First-principles data

Compound & System & Theory & Remark & Result \\
\hline
hydrogenated amorphous silicon carbonitride (SiCN:H) with 39% H (modelled as Si36N22C28H54) & reaction Si-H + H2S → Si-SH + H2 of one molecule with one Si-H bond, at one 1.5 Å bond picked as typical, with the attacked Si bonded to 1 H, 1 N and 2 C, and the leaving H to 1 Si & transition-state theory on r2SCAN+rVV10 & not checked against measurements; the glass is a bond-switching model; no tunnelling or back reaction & log10 prefactor (s⁻¹, incl. ZPE term, 900 °C) 11.9 \\
Si(100)-(2×1), with one OH and one H on each dimer, and every OH on the same side of the row & band of the umbrella of CH3 bonded to Si (3 modes per cell) at the reacting site after the step O-H* + SiMe3(NMe2) → O-SiMe3* + HNMe2, 1.2 nm² cell & PBEsol & not checked against measurements; the product may have lower forms; rough, from few k-points & infrared band strength per cell, summed over the two in-plane axes 110 km/mol \\
Si substituting for Al at the Σ5 (310)[001] symmetric tilt grain boundary in L1_2-Al3Sc & substitutional at the most open Al site, one solute per 1.06 nm² & r2SCAN & not checked against measurements & bulk-to-segregation-site energy difference for the solute, substitutional in bulk Al3Sc as reference (negative = exothermic segregation) -0.18 eV \\
splitting of Si3H8* into SiH3SiH2* and SiH3* on the scandium/silicon-terminated (010) face of ScSi (c the shortest axis, b the longest) & - & rev-vdW-DF2 & it probably has a faster way to split & Si–Si distance at the transition state (breaking bond) 3.32 angstrom; ν_imag of the transition state (magnitude, slab frozen) 53 1/cm; net Bader charge on the adsorbate in the activated complex -1.59 e; ZPE(TS) − ZPE(reactant state) 0.00 eV \\
a-Si3N4 slab terminated by NH2 (4.3 nm⁻²) and NH (4.3 nm⁻²) & full inhibitor layer of CF3COOH (bound by CF3COOH + NH2* → C2O2F3* + NH3), 1.16 nm² slab cell, inhibitor loading 3.4 molecules/nm² & optB88-vdW//r2SCAN+rVV10 & r2SCAN+rVV10 missed its lab check on layers' densities and losses; one patch of a glass that a learned potential made; the slab has a lower form & mean energy of reaction per molecule -0.70 eV; reaction energy for returning the most weakly bound molecule to the layer -0.46 eV \\
Ag adatom on a free-standing 1H-WS2 monolayer with two neighbouring V_S2 column vacancies, top and bottom S missing in each & - & r2SCAN+rVV10 & this method missed its lab check & Eb at the lowest-energy site, relative to the free atom (positive = bound) 2.71 eV; transition-state energy for penetration relative to the free atom 0.64 eV; energy relative to bulk Ag at its deepest site 0.45 eV; E_f of the penetration transition state (μ_Ag = bulk Ag) 3.81 eV; energy relative to an adatom on the pristine sheet at its deepest site -2.01 eV; energy relative to an adatom on the pristine sheet at the transition state for passing through 1.35 eV \\
SiMe2(NMe2)2 adsorbed on hydroxylated wurtzite ZnO(10-10), with 3.0 terminal OH, 3.0 bridging OH and 3.0 H2O per nm² & 0.75 intact molecules per nm² & r2SCAN+rVV10 & - & adsorbate net charge from Bader analysis 0.08 e; change in vacuum level on adsorption -0.69 eV \\
a free-standing (110) film of 4 cation layers cut from rutile (P42/mnm) GeO2 & 2×1 cell, with 5 H2O taken up on each face per 36 Å² cell & r2SCAN+rVV10 & not checked against measurements & mean QTAIM charge of the cations in cation plane 1 from the surface (top and bottom averaged) 2.58 e; mean QTAIM charge of the cations in cation plane 2 from the surface (top and bottom averaged) 2.59 e \\